When AuAg3 (I4/mmm) is calculated with PBEsol, the near-Fermi-level density of states (DOS, window half-width ≈ 0.2 eV) is 0.263 states/eV per atom and the average vF is 12.79 10⁵ m/s. We ran r2SCAN+SOC on Sn3AgAu4 (#25) and found that its near-Fermi-level density of states (DOS, window half-width ≈ 0.2 eV) is 0.374 states/eV per atom. When Pt5W (#189) (+3% uniaxial strain along [1-100]) is calculated with r2SCAN+SOC, the near-Fermi-level density of states (DOS, window half-width ≈ 0.2 eV) is 0.978 states/eV per atom, the strain-induced change in total energy is 9.649 meV atom⁻¹ and the uniaxial stress (tension positive) is 6.186 GPa. We ran LDA on SnPd2Au2Sb (#160) and found that its near-Fermi-level density of states (DOS, window half-width ≈ 0.2 eV) is 0.376 states/eV per atom.